First-principles data

We ran HSE06 on Ba2VO4 (Fmmm) and found that its largest spin moment on one atom is 0.973 μB. We ran HISS on the neutral N_i defect in Hf5CrN6 (hafnium chromium nitride) (P2/m) (24-atom simulation cell) (remark: doubtful: the result may have an error that comes from the set-up or the analysis) and found that its largest spin moment on one atom is 2.277 μB. We ran PBEsol on intermetallic EuHgPb (10-10) (P63mc) (8.6 Å thick layer) and found that its largest spin moment on one atom is 6.918 μB. We ran PBEsol on the (11-20) facet of GdTlTe2 (gadolinium thallium telluride) (R-3m) (8.8 Å thick layer) and found that its largest spin moment on one atom is 6.790 μB. We ran PBEsol on a (10-10) thin film of Hf6CuTe2 (hafnium copper telluride) (thickness ≈ 13 Å, indices referred to the ordered cell, Zr substituted for the outermost Hf) (remark: doubtful) and found that its largest spin moment on one atom is 0.381 μB. When the neutral V_Al defect in a sheet of AlGeTe3 (40-atom simulation cell) is calculated with mBEEF, the largest spin moment on one atom is 0.221 μB. We ran HSE06 on the (11-20) surface of Pb2TaRuO6 (R-3) (11.3 Å film) and found that its largest spin moment on one atom is 0.699 μB. We ran LDA on HfVF6 (hafnium vanadium fluoride) (Fm-3m) and found that its largest spin moment on one atom is 2.514 μB.